| Compound | Space group | Case | Method | Remark | Result |
|---|---|---|---|---|---|
| beta-trisilicon tetranitride | - | Y-on-Si substitution, charge 0, spin 1/2, about Cs symmetry, nucleus: Si with 4 N at 1.71 to 1.75 Å, 1.73 Å from the atom with the most spin | DD-PBE0 on HSE06 geometries | - | spin-up minus spin-down electron count in the atom's Voronoi cell -0.001 electrons |
| 4H-carborundum | - | P-on-Si substitution paired with a C vacancy, 4H polytype, charge +2, spin 1/2, on the quasi-cubic site of C and the quasi-cubic site of Si, about C3v symmetry, nucleus: Si with 4 C at 1.87 to 1.88 Å, 5.16 Å from the atom with the most spin | PBEsol on HSE06 geometries | - | spin-up minus spin-down electron count in the atom's Voronoi cell 0.005 electrons |
| monoclinic hafnium dioxide | - | Ti interstitial, charge +1, spin 1/2, about Ci symmetry, nucleus: Hf with 7 O at 2.03 to 2.24 Å, 3.3 Å from the atom with the most spin, mean of 2 alike | r²SCAN on HSE06 geometries | - | spin-up minus spin-down electron count in the atom's Voronoi cell 0.001 electrons |
| elemental silicon (Si) | - | substitutional Ge atom paired with a C interstitial, charge -1, spin 1/2, about Cs symmetry, nucleus: Si with 1 C at 1.80 Å and 3 Si at 2.32 to 2.44 Å, 2.72 Å from the atom with the most spin | HSE06 hybrid DFT | - | spin-up minus spin-down electron count in the atom's Voronoi cell 0.020 electrons; Ns↑ − Ns↓ in the atom's PAW sphere 0.005 electrons; p-projected spin magnetization within the atom's PAW sphere -0.002 electrons; d contribution to the site's PAW-sphere spin magnetisation 0.005 electrons |
| zinc-blende Si0.5Ge0.5 | No. 216 | B-on-Ge substitution paired with a H interstitial, an ordered alloy, charge -1, spin 1/2, about C3v symmetry, nucleus: Si with 1 H at 1.75 Å and 3 Ge at 2.37 Å, with the most spin | DD-PBE0 on HSE06 geometries | this charge is never the stable one; probably depends on the cell's size | spin-up minus spin-down electron count in the atom's Voronoi cell 0.206 electrons |
| alpha-quartz silicon dioxide | No. 154 | C-on-O substitution paired with a C-on-Si substitution, charge +1, spin 1/2, about C1 symmetry, nucleus: Si with 4 O at 1.59 to 1.70 Å, 4.01 Å from the atom with the most spin | r²SCAN on HSE06 geometries | - | spin-up minus spin-down electron count in the atom's Voronoi cell 0.003 electrons |
| zircon-type hafnium orthosilicate | - | O vacancy paired with a Si vacancy, charge -1, spin 1/2, about C1 symmetry, nucleus: Hf with 8 O at 2.05 to 2.27 Å, 2.05 Å from the atom with the most spin | HSE06 hybrid DFT | this charge is never the stable one | spin-up minus spin-down electron count in the atom's Voronoi cell -0.004 electrons; p-projected spin magnetization within the atom's PAW sphere 0.001 electrons; d contribution to the site's PAW-sphere spin magnetisation -0.004 electrons |